Calculated properties

r²SCAN on HSE06 geometries predicts that Ca_In in c-In2O3 (charge +1, spin 1, on the In site with 6 O at a mean 2.18 Å, about Ci symmetry, nucleus: In with 6 O at 2.11 to 2.24 Å, 2.23 Å from the atom with the most spin, mean of 2 alike) (remark: a lower, rearranged state exists) has a ¹¹⁵In nuclear quadrupole coupling constant of 159 MHz and a net spin within the atom's Voronoi cell of -0.006 electrons. r²SCAN on HSE06 geometries gives Se_O in monoclinic InGaZnO4 in No. 10 (Ga and Zn ordered in rows, charge +1, spin 1/2, on the O site with 2 Ga and 2 Zn at a mean 2.03 Å, about Cs symmetry, nucleus: In with 6 O at 2.12 to 2.27 Å, 3.44 Å from the atom with the most spin) (remark: this charge is never the stable one) a ¹¹⁵In nuclear quadrupole coupling constant of 167 MHz and a net spin within the atom's Voronoi cell of -0.001 electrons.